LiSrP (P-6m2), (11-20) surface, 10.6 Å film
functional: r²SCAN+D4+SOC
specific surface energy: 1.0 J m⁻²

monoclinic HgCu2SiSeTe3(0 1 0) slab (Cm, no. 8), 4.3 Å thin film
functional: r²SCAN+SOC
remark: doubtful: it includes the strain energy of another functional's geometry
specific surface energy: 0.3 J m⁻²

rhombohedral Pd3IrAs8(0001) slab (R-3, no. 148), 10.4 Å thin film
functional: HISS
remark: doubtful: it includes the strain energy of another functional's geometry
specific surface energy: 1.5 J m⁻²

tetragonal Zn4O3S(1 0 0) slab (I-42m, no. 121), 9.6 Å thin film
functional: vdW-DF2
remark: doubtful: it includes the strain energy of another functional's geometry
specific surface energy: 1.5 J m⁻²

monoclinic RbO2F2(0 1 0) slab (C2/m, no. 12), 4.4 Å thin film
functional: HSE06
remark: doubtful: it includes the strain energy of another functional's geometry
specific surface energy: 0.1 J m⁻²

Cs5CuAs2 (R-3m), (10-10) surface, 8.8 Å film
functional: PBEsol
specific surface energy: 0.3 J m⁻²

monoclinic InIrO4(0 0 1) slab (P2/c, no. 13), 5.3 Å thin film
functional: HISS+SOC
remark: doubtful: it includes the strain energy of another functional's geometry
specific surface energy: 1.4 J m⁻²

MgTaNi2 (P4/mmm), (110) surface, 4.3 Å film
functional: PET-OMat-S (machine-learned potential)
specific surface energy: 1.5 J m⁻²

monoclinic KAsF6(0 1 0) slab (C2/m, no. 12), 3.8 Å thin film
functional: LDA
remark: doubtful: it includes the strain energy of another functional's geometry
specific surface energy: 0.1 J m⁻²

monoclinic VTiO4(0 1 0) slab (P21/m, no. 11), 3.7 Å thin film
functional: HSE06
specific surface energy: 0.4 J m⁻²

hexagonal GaNiPtSc(11-20) slab (P-6m2, no. 187), 4.1 Å thin film
functional: HSE06
remark: doubtful: it includes the strain energy of another functional's geometry
specific surface energy: 1.6 J m⁻²

hexagonal CuCoSr2P2(11-20) slab (P-6m2, no. 187), 5.9 Å thin film
functional: PBEsol
specific surface energy: 1.1 J m⁻²

Ti4CO5 (C2/m), (100) surface, 12.2 Å film
functional: r2SCAN
specific surface energy: 0.8 J m⁻²

Pd5Se (C2/m), (010) surface, 6.5 Å film
functional: HSE06
remark: doubtful: it includes the strain energy of another functional's geometry
specific surface energy: 1.0 J m⁻²

orthorhombic Zn2Hg3SeTe4(0 1 0) slab (Imm2, no. 44), 8.9 Å thin film
functional: PET-OMAD-S (machine-learned potential)
specific surface energy: 0.2 J m⁻²

Ti3Mo3Ge2Si (P-62m), (10-10) surface, 12.0 Å film
functional: optPBE-vdW
remark: doubtful: it includes the strain energy of another functional's geometry
specific surface energy: 2.1 J m⁻²

BaRuRhP2 (I-4m2), (100) surface, 5.9 Å film
functional: HSE06
remark: doubtful: it includes the strain energy of another functional's geometry
specific surface energy: 1.5 J m⁻²

hexagonal ZrO(10-10) slab, 7.6 Å thin film
functional: MACE-MPA-0 (machine-learned potential)
specific surface energy: 0.9 J m⁻²

MgZr3Co2 (P4/mmm), (101) surface, 11.8 Å film
functional: HSE06
remark: doubtful: it includes the strain energy of another functional's geometry
specific surface energy: 2.0 J m⁻²

CaIrGaAl (R3m), (11-20) surface, 12.8 Å film
functional: LDA
remark: doubtful: it includes the strain energy of another functional's geometry
specific surface energy: 1.4 J m⁻²

cubic SnRu(1 1 0) slab (Pm-3m, no. 221), 4.5 Å thin film
functional: vdW-DF3-opt1
remark: doubtful: it includes the strain energy of another functional's geometry
specific surface energy: 1.5 J m⁻²

tetragonal GaFe8(1 1 0) slab (I4/mmm, no. 139), 6.0 Å thin film
functional: MACE-MPA-0 (machine-learned potential)
specific surface energy: 2.6 J m⁻²

orthorhombic PdSr3Ba2(1 0 0) slab (Immm, no. 71), 6.6 Å thin film
functional: r2SCAN
specific surface energy: 0.5 J m⁻²

rhombohedral Cr4V3(11-20) slab (R3m, no. 160), 8.1 Å thin film
functional: SevenNet-l3i5 (machine-learned potential)
specific surface energy: 3.0 J m⁻²